Simulation summary

- oxidative addition RhCl(CO)(g) + HF(g) → RhHClF(CO)(g): transition-state theory with Eckart tunneling on r²SCAN-D4//ωB97X-D3(BJ) (remark: the same calculation in ωB97M-V missed its lab check on rates; needs a change of spin, so may be far slower; another path, which needs no crossing of spins, may set the rate; may be far slower at low pressure) log10 of the high-pressure rate constant k$_∞$ (cm³ molecule⁻¹ s⁻¹) on the singlet potential energy surface at T = 100 °C -13.2, log10 of the high-pressure rate constant k$_∞$ (cm³ molecule⁻¹ s⁻¹) on the singlet potential energy surface at T = 200 °C -13.0, log10 of the high-pressure rate constant k$_∞$ (cm³ molecule⁻¹ s⁻¹) on the singlet potential energy surface at T = 300 °C -12.9, log10 of the high-pressure rate constant k$_∞$ (cm³ molecule⁻¹ s⁻¹) on the singlet potential energy surface at T = 400 °C -12.7
- hexagonal germanium(IV) oxide, $\mathrm{Al_{Ge}}$–$\mathrm{F_{O}}$ center, charge 0, atom: Al with 3 O at 1.70 to 1.72 Å and 1 F at 1.87 Å, part of the defect: DFT (r2SCAN) net Bader charge on Al in the ground state 2.50 e
- sapphire (aluminum(III) oxide), $\mathrm{C_{O}}$–$\mathrm{Vac_{O}}$ center, net spin 1 μB at charge -1 and 0 μB at charge -2, in a metastable form at charge -1: DFT (r2SCAN) (remark: this method missed its lab check) E(-/2-) - E$_{VBM}$ 4.12 eV, E$_{CBM}$ - E(-/2-) 3.03 eV
- Si(100)-2×1 slab with one OH on every dimer atom on one side of the row and one H on every dimer atom on the other, reaction O-H* + O-Ti(NMe2)3* → (O)2Ti(NMe2)2* + HNMe2 (later ligand exchange; following O-H* + Ti(NMe2)4 → O-Ti(NMe2)3* + HNMe2; the grafted Ti is bonded to one O of the surface), 1.18 nm² cell: r²SCAN+rVV10 (remark: the saddle covers only part of the step) zero-point energy correction to the activation energy 0.05 eV
- aluminium arsenide (space group F$\bar{4}$3m), Al knock-on, bonded to 4 As, 144-atom cell at 0 K, kicked along [-1 0.15 0.55], 46° from pointing at a bonded neighbour, on a line that passes 1.1 Å from the As atom 4.6 Å ahead: r²SCAN molecular dynamics max. PKA displacement (E$_{PKA}$ = 6.91 eV) 2.53 Å, max. PKA displacement (E$_{PKA}$ = 8.29 eV) 2.79 Å, max. PKA displacement (E$_{PKA}$ = 9.95 eV) 2.94 Å, max. PKA displacement (E$_{PKA}$ = 11.9 eV) 3.02 Å, max. PKA displacement (E$_{PKA}$ = 14.3 eV) 3.10 Å, max. PKA displacement (E$_{PKA}$ = 17.2 eV) 3.17 Å
- interstitial O near the interface of amorphous Al2O3 on amorphous SiO2, 2.0 Å into the amorphous Al2O3 from interface 1, bonded to 3 Al at charge +2, bonded to 4 Al at charge -2: DFT (r2SCAN) (remark: one site in one model; shallow levels aren't counted; includes a wider rearrangement of the stack; the defect moves or rebonds away from this site) most stable defect charge state with the Fermi energy at the amorphous Al$_2$O$_3$ valence-band edge 1 e, most stable charge state when E$_F$ lies at the CBM of a-Al$_2$O$_3$ -2 e
- a-Y$_2$O$_3$, one Ar atom, at one cell's lowest site, centred 1.04 Å from the nearest atom of the undisturbed glass, closest contact Ar to O 2.84 Å, at rest: r²SCAN+rVV10 (remark: a learned potential made the glass; bonds of the glass change) harmonic wavenumber ν̃ of the highest-frequency guest mode in a rigid glass matrix 200 cm⁻¹, guest harm. vib. freq. (2nd highest, glass fixed) 150 cm⁻¹, 3rd largest harmonic wavenumber of the guest species with the host immobilized 80 cm⁻¹
- WSSe bilayer halfway between AbA BcB and AbA CaC stacking, lower layer S-W-Se and upper layer Se-W-S from the bottom, at +4% biaxial strain, sites lettered from the bottom, anions in capitals: rev-vdW-DF2 (remark: not checked against measurements; sensitive to the choice of valence shells) E − E(AbA BcB) 17.30 meV per unit cell, distance from the top atomic plane of the lower layer to the bottom atomic plane of the upper layer 3.293 Å